Computed values

1. Sc4Zn3Si (R-3m, No. 166): DFT (r2SCAN) cell parameter a 4.677 Å, c-axis length 22.97 Å, density 4.626 g/cm³, ⟨d_NN⟩ 2.813 Å, minimum interatomic distance 2.774 Å
2. ordered La4Si0.5Ge2.5 (I-4, No. 82), arsenic dopant on a germanium site (site 2 of 2), 1 of 10 replaced: DFT (r2SCAN) cell parameter a 9.377 Å, c-axis length 9.370 Å, mean distance between the dopant and its 8 nearest neighbours 3.262 Å, ΔV_atom/V_atom -0.469 %
3. FeNiSe4 (C2/m, No. 12): r²SCAN+rVV10 cell parameter a 12.04 Å, b-axis length 3.483 Å, c-axis length 6.149 Å
4. alpha-K2Bi8Se13, iodine dopant on a selenium site (site 4 of 7), 1 of 26 replaced: DFT (r2SCAN) cell parameter a 4.266 Å, b-axis length 12.37 Å, c-axis length 13.86 Å, mean distance between the dopant and its 3 nearest neighbours 3.213 Å, ΔV_atom/V_atom 2.129 %
5. A15 Ti3Au, nickel dopant on a gold site, 25% Ni-doped: DFT (r2SCAN) cell parameter a 5.045 Å, mean distance between the dopant and its 12 nearest neighbours 2.776 Å, ΔV_atom/V_atom -2.303 %
6. Y2Ni4AlGe3 (P-4m2, No. 115): DFT (r2SCAN) cell parameter a 4.002 Å, c-axis length 9.831 Å, density 6.932 g/cm³, ⟨d_NN⟩ 2.496 Å, mean bond length at the Al site for 4-fold coordination 2.394 Å
7. ScZn2Ga (P4/mmm), Sn substituting for Ga, 1 in 8: DFT (r2SCAN) cell parameter a 4.023 Å, c-axis length 4.119 Å, mean distance between the dopant and its 12 nearest neighbours 2.928 Å, ΔV_atom/V_atom 1.424 %
8. Cs2AgCl7 (C2/m, No. 12): DFT (r2SCAN) cell parameter a 13.05 Å, b-axis length 7.695 Å, c-axis length 7.699 Å